At the r2SCAN level, Cu₃Nb₂O₈ (P1̄) shows a net moment of 0.00 μB/atom.